{"compound": "AuSSrTe2Y", "space_group": "#63", "system": "on the lattice of SrLaAuSTe2", "method": "r2SCAN", "remark": "doubtful", "average high-frequency dielectric constant": 8.138, "orientationally averaged refractive index in the long-wavelength limit": 2.853}
{"compound": "AgAuGa2Se4", "space_group": "#10", "method": "PBEsol", "average high-frequency dielectric constant": 5.597, "orientationally averaged refractive index in the long-wavelength limit": 2.366}
{"compound": "Cd3S2Te", "space_group": "#36", "method": "r2SCAN", "average high-frequency dielectric constant": 6.147, "orientationally averaged refractive index in the long-wavelength limit": 2.479}
{"compound": "Ca2In2O5", "space_group": "#121", "method": "HLE16", "average high-frequency dielectric constant": 3.468, "orientationally averaged refractive index in the long-wavelength limit": 1.862, "birefringence (n_e − n_o)": 0.062}
{"compound": "MgSSeTeZn2", "space_group": "#5", "method": "r2SCAN", "average high-frequency dielectric constant": 5.821, "orientationally averaged refractive index in the long-wavelength limit": 2.413}
{"compound": "BiO6SbZn2", "space_group": "#148", "method": "PBEsol", "average high-frequency dielectric constant": 5.171, "orientationally averaged refractive index in the long-wavelength limit": 2.274, "birefringence (n_e − n_o)": 0.115}
{"compound": "famatinite-type In0.25Ga0.75N", "method": "PBEsol", "remark": "doubtful", "average high-frequency dielectric constant": 6.826, "orientationally averaged refractive index in the long-wavelength limit": 2.613}
{"compound": "TiS2Br2", "space_group": "C2/m", "method": "r2SCAN+D3(BJ)-ATM", "remark": "doubtful", "average high-frequency dielectric constant": 5.889, "orientationally averaged refractive index in the long-wavelength limit": 2.427}
{"compound": "Hf2N4OSTi2", "space_group": "#38", "method": "PBEsol", "remark": "doubtful", "average high-frequency dielectric constant": 8.299, "orientationally averaged refractive index in the long-wavelength limit": 2.881}
{"compound": "MgZnCd5Te7", "space_group": "Cm", "system": "at 4 GPa", "method": "PBEsol", "remark": "doubtful", "average high-frequency dielectric constant": 8.166, "orientationally averaged refractive index in the long-wavelength limit": 2.858}
{"compound": "AgAlSeTe", "space_group": "#24", "method": "PBEsol", "remark": "doubtful", "average high-frequency dielectric constant": 8.336, "lattice thermal conductivity at room temperature, averaged over x, y and z [W/mK]": 1.017, "directionally averaged lattice thermal conductivity at room temperature without isotope scattering [W/mK]": 1.021, "orientationally averaged refractive index in the long-wavelength limit": 2.887}
{"compound": "Li3S4Sb", "space_group": "#215", "method": "LDA", "remark": "doubtful", "average high-frequency dielectric constant": 4.639, "orientationally averaged refractive index in the long-wavelength limit": 2.154}
{"compound": "HfO4Sn", "space_group": "#88", "method": "PBEsol", "average high-frequency dielectric constant": 5.142, "orientationally averaged refractive index in the long-wavelength limit": 2.268, "birefringence (n_e − n_o)": -0.098}
{"compound": "Bi2CaO6Sn", "space_group": "#146", "method": "HLE16", "average high-frequency dielectric constant": 4.583, "orientationally averaged refractive index in the long-wavelength limit": 2.141, "birefringence (n_e − n_o)": -0.069}
{"compound": "MgCd3Se2Te2", "space_group": "Amm2", "method": "PBEsol", "remark": "doubtful", "average high-frequency dielectric constant": 7.569, "orientationally averaged refractive index in the long-wavelength limit": 2.751}
{"compound": "Ca2SrTe3", "space_group": "#71", "method": "r2SCAN", "average high-frequency dielectric constant": 5.691, "orientationally averaged refractive index in the long-wavelength limit": 2.386}
{"compound": "Cl4I2Tl2Zr", "space_group": "#12", "method": "PBEsol", "average high-frequency dielectric constant": 4.868, "orientationally averaged refractive index in the long-wavelength limit": 2.206}
{"compound": "AcLa2Na3Te6", "space_group": "#12", "method": "PBEsol", "average high-frequency dielectric constant": 7.230, "orientationally averaged refractive index in the long-wavelength limit": 2.689}
{"compound": "CaZn7O8", "space_group": "P3m1", "method": "PBEsol", "remark": "doubtful", "average high-frequency dielectric constant": 4.830, "orientationally averaged refractive index in the long-wavelength limit": 2.198}
{"compound": "Ba2Mg2Se3Te", "space_group": "#6", "method": "r2SCAN", "average high-frequency dielectric constant": 5.949, "orientationally averaged refractive index in the long-wavelength limit": 2.439}
{"compound": "GeN", "space_group": "#58", "method": "PBEsol", "remark": "doubtful", "average high-frequency dielectric constant": 6.890, "orientationally averaged refractive index in the long-wavelength limit": 2.625}
{"compound": "AsAuGe", "space_group": "#160", "method": "PBEsol", "remark": "doubtful", "average high-frequency dielectric constant": 14.09, "orientationally averaged refractive index in the long-wavelength limit": 3.753}
{"compound": "La2NaS6Ta", "space_group": "#14", "method": "PBEsol", "remark": "doubtful", "average high-frequency dielectric constant": 9.017, "orientationally averaged refractive index in the long-wavelength limit": 3.003}
{"compound": "NaZr2N3", "space_group": "P-3m1", "method": "r2SCAN+D3(BJ)-ATM", "average high-frequency dielectric constant": 7.304, "orientationally averaged refractive index in the long-wavelength limit": 2.703, "birefringence (n_e − n_o)": -0.776}
{"compound": "In2P2S2SeTe5", "space_group": "#1", "system": "+0.5% uniaxial strain along [010]", "method": "PBEsol", "remark": "doubtful", "average high-frequency dielectric constant": 12.26, "orientationally averaged refractive index in the long-wavelength limit": 3.501}
{"compound": "HKO", "space_group": "#36", "method": "LDA", "average high-frequency dielectric constant": 2.536, "orientationally averaged refractive index in the long-wavelength limit": 1.592, "observed": "HKO (P21/m): refractive index = 1.486 (at 589 nm, least principal value)"}
{"compound": "O2Si", "space_group": "#5", "system": "+1.5% uniaxial strain along [100]", "method": "r2SCAN+D4", "average high-frequency dielectric constant": 1.974, "orientationally averaged refractive index in the long-wavelength limit": 1.405, "observed": "unstrained O2Si (amorphous): refractive index = 1.46 (glass); unstrained O2Si (α-quartz, P3121): electronic permittivity = 2.4"}
{"compound": "KNaO", "space_group": "#129", "method": "r2SCAN+D3(BJ)-ATM", "average high-frequency dielectric constant": 2.898, "orientationally averaged refractive index in the long-wavelength limit": 1.702, "birefringence (n_e − n_o)": 0.030}
{"compound": "CaO2Se2W", "space_group": "#80", "method": "r2SCAN", "remark": "doubtful", "average high-frequency dielectric constant": 9.150, "orientationally averaged refractive index in the long-wavelength limit": 3.025}
{"compound": "CdCu2S2Se2Si", "space_group": "#5", "method": "PBEsol", "remark": "doubtful", "average high-frequency dielectric constant": 9.146, "orientationally averaged refractive index in the long-wavelength limit": 3.024}
{"compound": "AsCa2N8P3", "space_group": "#1", "method": "r2SCAN", "average high-frequency dielectric constant": 4.291, "orientationally averaged refractive index in the long-wavelength limit": 2.072}
{"compound": "ordered BeTe0.75Se0.25", "space_group": "#38", "method": "r2SCAN+D3(BJ)", "average high-frequency dielectric constant": 6.337, "orientationally averaged refractive index in the long-wavelength limit": 2.517}